Zr2AuAg in P4/mmm, on the lattice of Zr2AuZn by r2SCAN => density of states within about 0.2 eV of the Fermi level 1.086 states/eV per atom, mean Fermi velocity 4.396 10⁵ m/s, Drude plasma energy (mean over directions) 6.562 eV, Drude plasma energy (in the basal plane) 6.892 eV, Drude plasma energy (along c) 5.848 eV, resistivity times mean free path, ρλ (mean over directions) 6.388 10⁻¹⁶ Ω m²
MgZn3Y2Si4 in Fmmm by HSE06 => formation energy -0.37 eV/atom
Cd2SrAs2 in P-3m1 by PBEsol => volume 25.0 Å³/atom
MgCd3S3Se in P3m1, at 4 GPa by r2SCAN => lowest optical phonon at the zone centre (negative if imaginary) 27.86 cm⁻¹
RuB2-type osmium diboride, -1% isotropic strain within the (001) plane by HSEsol => density of states within about 0.2 eV of the Fermi level 0.131 states/eV per atom, energy relative to the unstrained cell 4.340 meV/atom, mean in-plane stress, positive in tension -7.964 GPa
kesterite CZTSe, +2% (001) biaxial strain, out-of-plane dimension fixed by r2SCAN => mean distance to the nearest neighbour 2.474 Å, shortest distance from Cu to its first shell of neighbours 2.446 Å, longest distance from Cu to its first shell of neighbours 2.454 Å
Ga2Al2BAs5 in R3m by r2SCAN => calculated smallest direct gap 0.410 eV
Zr2N2O in I4/mmm, +1.6% biaxial strain in the (001) plane by HSE06 => calculated band gap 2.49 eV